formula; functional; shortest Al-Al distance [Å]
Σ53 (6-41)[11-2] symmetric tilt grain boundary in fcc Al; r²SCAN; 2.58